DFT results

1. AlInS$_{3}$ (#161): PBEsol bulk modulus 88 GPa
2. In3Al2As2Sb3 (Imm2): PBE bulk modulus 46 GPa
3. PtPdSi$_{2}$ (#6): PET-OMat-S (machine-learned potential) bulk modulus 157 GPa
4. PbSnSTe (#160): PBEsol bulk modulus 53 GPa
5. ordered Al$_{0.125}$In$_{0.25}$Ga$_{0.625}$As (#8): MACE-MPA-0 (machine-learned potential) bulk modulus 60 GPa
6. MnFeNi$_{4}$Pt$_{2}$ (#139): PET-OMat-S (machine-learned potential) bulk modulus 172 GPa
7. Be$_{9}$Mg$_{2}$Ga (#189): r2SCAN bulk modulus 85 GPa
8. WGeSi (#123): PBEsol bulk modulus 212 GPa
9. ordered Ta$_{0.2}$Nb$_{0.8}$N (#87): PET-MAD-S 1.6 (machine-learned potential) bulk modulus 266 GPa
10. ordered Cd$_{0.5}$Hg$_{0.5}$Te$_{0.125}$S$_{0.375}$Se$_{0.5}$ (#160): PET-OMAD-S (machine-learned potential) bulk modulus 51 GPa
11. CdSnMoO$_{6}$ (#149): PET-OMat-S (machine-learned potential) bulk modulus 104 GPa
12. ordered Na$_{0.25}$Li$_{0.75}$NbO$_{3}$ (#5): PBEsol bulk modulus 68 GPa
13. Si7Ge (P-43m): Tersoff (force field) bulk modulus 95 GPa
14. YScInN3 (I4mm): SevenNet-l3i5 (machine-learned potential) bulk modulus 155 GPa
15. Cu$_{3}$InGa$_{2}$S$_{3}$Se$_{3}$ (#157): PET-MAD-S 1.6 (machine-learned potential) bulk modulus 67 GPa
16. InGaAl2PAs3 (Amm2): MACE-MPA-0 (machine-learned potential) bulk modulus 69 GPa